Calculated properties

PET-OMat-S (machine-learned potential) gives cubic Mn<sub>4</sub>Ru<sub>4</sub>Rh<sub>4</sub>Si<sub>3</sub>Ge (space group P-43m) a formation energy of -0.5 eV/atom.

DFT (PBEsol) gives W incorporated on the Pd sublattice in MoSi2-type Ti<sub>2</sub>Pd (space group I4/mmm) (1 in 9) (remark: doubtful) a ΔE<sub>sub</sub> of 1.4 eV.

optB88-vdW predicts that H incorporated on the O sublattice (site 1 of 3) in orthorhombic SiO<sub>2</sub> (space group Ama2) (1 in 32) has a total magnetization of the cell of 1 μ_B and a maximum spin magnetic moment on a single atom of 0.308 μ_B.

r2SCAN+D3(BJ) gives tetragonal BaNb<sub>7</sub>O<sub>9</sub> (space group P4/mmm) a density of states within about 0.4 eV of the Fermi energy of 0.247 states/eV per atom.

DFT (r2SCAN) predicts that LaRu2SiP (space group Fmm2) has a cell volume per atom of 17 Å^3/atom.

hybrid DFT (HSE06) predicts that triclinic Ga<sub>2</sub>TeSe<sub>2</sub> (space group P1) has a theoretical density of 5.085 g/cm³, a mean NN distance of 2.432 Å, an a of 6.906 Å, a b-axis length of 6.941 Å, a length of lattice vector c of 6.943 Å and a mean separation ⟨d⟩ between selenium and its 2 closest neighbors of 2.414 Å.

PET-OMAD-S (machine-learned potential) predicts that Mo substituting for Ta in Ta2RhC (space group R-3m) (1 in 14) has a ΔE<sub>sub</sub> of 0.9 eV.

hybrid DFT (HSE06) gives rhombohedral BaSn<sub>4</sub>Sb<sub>2</sub> (space group R-3m) (remark: doubtful) a density of states within about 0.4 eV of the Fermi energy of 0.484 states/eV per atom.

hybrid DFT (HSE06) predicts that the (100) surface of Ti2Ni (space group I4/mmm) (13.4 Å film) has a calculated band-gap energy of 0.0 eV.

HISS gives the monoclinic InAl<sub>3</sub>P<sub>4</sub> (010) surface (space group Cm) (9.8 Å film) a calculated lowest direct band-gap energy E<sub>dir</sub> of 2.952 eV.

MACE-MPA-0 (machine-learned potential) predicts that ScNi3PtAu (space group R3m) has a cell volume per atom of 14 Å^3/atom.

DFT (r2SCAN) predicts that Co incorporated on the Nb sublattice in cubic Nb<sub>3</sub>Al<sub>2</sub>C (space group P4<sub>1</sub>32) (1 in 12) has a ΔE<sub>sub</sub> of 2.1 eV.

optB86b-vdW gives hexagonal ZrRhGa (space group P-62m) (remark: doubtful: the cell's symmetry or starting geometry may have kept it from a lower structure) a density of states within about 0.4 eV of the Fermi energy of 0.586 states/eV per atom.

WC predicts that the tetragonal TaRh<sub>2</sub>Zn (100) surface (space group I4/mmm) (8.1 Å film) (remark: doubtful: it includes the strain energy of another functional's geometry) has a γ<sub>surf</sub> of 2.8 J m⁻².

hybrid DFT (HSE06) gives P incorporated on the S sublattice in orthorhombic Y<sub>2</sub>S<sub>2</sub>Se (space group Immm) (1 in 14) a calculated maximum bandgap in the neighbourhood of the Fermi energy of 1.254 eV, a calculated gap between the highest occupied and lowest unoccupied levels of 1.070 eV, a total magnetization of the cell of 1 μ_B and a maximum spin magnetic moment on a single atom of 0.548 μ_B.

AM05 predicts that W incorporated on the Fe sublattice in L12 Fe<sub>3</sub>Ga (1 in 24) (remark: doubtful: it includes the strain energy of another functional's geometry) has a ΔE<sub>sub</sub> of 1.0 eV.